First-principles data

Rb<sub>2</sub>TcBr<sub>2</sub>I<sub>4</sub> in #12
functional: PBEsol
atomic volume: 35 Å3/atom

Ba<sub>2</sub>Y<sub>2</sub>Ge<sub>2</sub>O in #139, N<sub>O</sub> defect, 1 in 5
functional: PBEsol
energy of substitution: 2.9 eV

BaTa<sub>2</sub>As<sub>2</sub>O<sub>11</sub> in #166, Ge<sub>As</sub> defect, 25% Ge
functional: r2SCAN+D3(BJ)
remark: doubtful: the cell's symmetry or starting geometry may have kept it from a lower structure
maximum site-projected spin moment: 0.376 μB

Zr<sub>3</sub>Au<sub>3</sub>Cu<sub>2</sub> in #189
functional: HSE06
density of states within about 0.4 eV of the Fermi energy: 0.692 states/eV per atom

LaGeI in #164, atomically thin sheet, 2 layers
functional: rVV10
remark: doubtful
density of states within about 0.2 eV of the Fermi energy: 0.358 states/eV per atom

WMo2Cr in P4/mmm, (110) surface, 6.5 Å film
functional: HSE06
remark: doubtful: it includes the strain energy of another functional's geometry
surface energy σ: 3.5 J m-2

UWC2 in Pnma, (001) surface, 11.0 Å film
functional: PBEsol+SOC
remark: doubtful: it includes the strain energy of another functional's geometry
surface energy σ: 3.4 J m-2

Zr<sub>2</sub>O<sub>2</sub>TeS in #8
functional: SevenNet-0 (machine-learned potential)
remark: doubtful: it includes the strain energy of another functional's geometry
enthalpy of mixing ΔH<sub>mix</sub> from the P63mc end members ZrOTe and ZrOS: 23.22 meV/atom